- Ta$_{5}$W$_{2}$VC$_{8}$ in Cm, no. 8, Va$_{W}^{0}$ center (site 1 of 2), supercell size: 48 atoms, reference: pure elements: HSE (remark: doubtful: it includes the strain energy of another functional's geometry) defect formation energy 2.2 eV
- KTlS in P21/m, (100) surface, 22.2 Å film: vdW-DF3-opt1 calculated direct gap E$_{g}$,dir 1.661 eV
- Ga$_{6}$SbAs$_{5}$ (10$\bar{1}$0) in P31m, no. 157, 18.2 Å slab: GGA-PBEsol electron affinity 4.1 eV
- RbNiC$_{2}$N$_{2}$Cl in I4/mmm, no. 139, Cl$_{N}^{0}$ center, supercell size: 28 atoms, reference: pure elements: OFR2 (remark: doubtful: it includes the strain energy of another functional's geometry) defect formation energy 4.9 eV
- Cd$_{2}$HgZn$_{3}$Se$_{6}$ in Cm, no. 8: rMS-RPBEl calculated max. energy gap near E$_{F}$ 0.760 eV, calculated HOMO-LUMO gap 0.760 eV
- NiCu$_{3}$ in P4/mmm, no. 123, O$_{i}^{0}$ center, Ni-rich case, periodic cell with 32 atoms: BEEF-vdW (remark: doubtful: it includes the strain energy of another functional's geometry) defect formation energy 1.2 eV
- Sr$_{3}$Au$_{2}$Al$_{7}$ in C2/m, no. 12, Hg$_{Al}$ center (7-fold site), 1 out of 21: MACE-MPA-0 (machine-learned potential) substitution energy 0.1 eV
- Cr2Si2O7 in C2/m, Sn substituting for Cr, 1 in 6: GW (G0W0@r2SCAN) (remark: not the ground state; doubtful) calculated max. energy gap near E$_{F}$ 1.751 eV
- NbRu$_{2}$Fe (110) in P4/mmm, no. 123, 6.6 Å slab: PBEsol+DMFT max. long-lived d moment (PM state) 2.655 μB, maximum instantaneous local moment of a d shell 2.857 μB
- NaAgN2O4 in Fdd2, (100) surface, 3.8 Å film: HSE electron affinity 2.7 eV
- Ba$_{3}$In$_{2}$O$_{5}$Se in P4/mmm, no. 123: GGA-PBEsol calculated VBM–CBM gap 0.4 eV
- ZrVS$_{2}$Se$_{2}$ in P2/m, no. 10, isolated sheet, 2-layer: r2SCAN+D3(BJ) average DOS within approximately ±0.2 eV of the Fermi level 0.298 states/eV per atom, spin polarization ratio near the Fermi energy 76.48 %, largest local spin magnetic moment μ$_{spin}$ 1.326 μB
- FeCoPd$_{2}$P$_{2}$ in P$\bar{4}$m2, no. 115: r²SCAN average DOS within approximately ±0.4 eV of the Fermi level 0.531 states/eV per atom, polycrystalline shear modulus in the Voigt-Reuss-Hill approximation 65.27 GPa, VRH-averaged elastic modulus E 175.9 GPa, elastic tensor component C$_{11}$ 274.0 GPa, elastic tensor component C$_{12}$ 139.3 GPa, elastic tensor component C$_{13}$ 135.5 GPa
- La2Pd2SiAs in P-6m2: HSE average DOS within approximately ±0.2 eV of the Fermi level 0.311 states/eV per atom
- CuAu-ordered copper indium disulfide in P$\bar{4}$m2, no. 115, Bi$_{Cu}$ center, 1 out of 8: GGA-PBEsol substitution energy 2.2 eV
- Zn$_{2}$Ga$_{3}$Al$_{6}$ in R$\bar{3}$m, no. 166, v$_{Al}^{0}$ center (next to 9 Al and 3 Zn), supercell size: 44 atoms, reference: pure elements: PET-OMAD-S (machine-learned potential) defect formation energy 0.6 eV
- Ti$_{2}$Pt$_{3}$Pd$_{3}$ in P6$_{3}$/mmc, no. 194, Pd$_{Ti}^{0}$ center (site 1 of 2), supercell size: 48 atoms, reference: pure elements: r²SCAN defect formation energy 3.3 eV
- WPd$_{12}$ in Im$\bar{3}$, no. 204, C$_{i}^{0}$ center, W-rich case, periodic cell with 26 atoms: AM05 (remark: doubtful: it includes the strain energy of another functional's geometry) defect formation energy 0.6 eV
- Cu2RhSe4 in P2/m: r²SCAN unit-cell edge length a 5.993 Å, lattice parameter b 3.837 Å, cell length c 6.374 Å
- ordered InP$_{0.25}$As$_{0.75}$ in Pm, no. 6, H$_{i}^{0}$ center, supercell size: 32 atoms, reference: pure elements: HSE (remark: doubtful: it includes the strain energy of another functional's geometry) defect formation energy 1.8 eV
- Ga7As5Sb2 in Cm, neutral Sb vacancy (site 2 of 2), 42-atom cell: r²SCAN mean outward relaxation of the nearest neighbours around the defect -0.321 Å, largest host-atom relaxation distance 0.849 Å
- iron(IV) chloride (FeCl$_{4}$) in Cmmm, no. 65, Fe$_{i}^{0}$ center, cell size N$_{atoms}$ = 30: r²SCAN (remark: doubtful: the moment doesn't fit the electron count, so bands are partly filled on this k-mesh) total magnetic moment per cell 4.845 μB, largest local spin magnetic moment μ$_{spin}$ 3.978 μB
- CrRu$_{2}$Zn in P4/mmm, no. 123: MACE-MPA-0 (machine-learned potential) enthalpy of formation 0.0 eV/atom
- Zr$_{3}$Ta$_{3}$SiGe$_{2}$ in P$\bar{6}$, no. 174: HSE calculated VBM–CBM gap 0.0 eV
- Ag$_{3}$PSe$_{4}$ in I$\bar{4}$2m, no. 121: r2SCAN+D4 optical transition energy (median) 3.842 eV
- Mo4CrW3Mn4Al4 in P-43m: SevenNet-0 (machine-learned potential) (remark: not the ground state) bulk modulus B$_{0}$ 184 GPa
- InAl$_{5}$As$_{6}$ (100) in C2, no. 5, 6.1 Å slab: GGA-PBEsol surface energy per unit area 0.8 J/m²
- BaSrAs$_{4}$F$_{16}$ in C2/m, no. 12: TM (remark: doubtful: it includes the strain energy of another functional's geometry) enthalpy of formation -2.6 eV/atom
- magnesium dicarbide (MgC$_{2}$) in P4$_{2}$/mnm, no. 136, (100) surface, 7.8 Å slab: r2SCAN+rVV10 E$_{vac}$ − E$_{VBM}$ 6.5 eV
- WPtNi$_{2}$ (100) in I$\bar{4}$m2, no. 119, 3.6 Å slab: PBEsol+DMFT max. long-lived d moment (PM state) 0.113 μB, maximum instantaneous local moment of a d shell 1.055 μB, mass enhancement m*/m 1.240
- Sn$_{2}$GeS$_{2}$Se$_{4}$ in C2/m, no. 12, isolated sheet, 1-layer: HSE06+D3 (remark: doubtful: differences from other cells or methods may come from unequal k-meshes, smearings or other settings) calculated VBM–CBM gap 1.3 eV
- MgAc$_{2}$O$_{4}$ (100) in I4/mmm, no. 139, 3.9 Å slab: HISS electron affinity 1.2 eV